ZrTi2N3 (C2/m), -2.4% biaxial strain in the (010) plane / TPSS / density of states within about 0.4 eV of the Fermi energy 0.375 states/eV per atom